According to PBEsol, rutile VO2 has a net magnetization of 0.33 μB/atom.

At the r2SCAN+rVV10 level, BaSn3O4 [Cm, no. 8] shows an atomic volume of 18.1 A^3/atom.

According to PET-MAD-S 1.6 (machine-learned potential), Cu3Ge [Pm-3m, no. 221] has a bulk modulus of 120 GPa.

According to PBE, In3Ga2N5 [R3m, no. 160] has a computed E_g of 0.00 eV.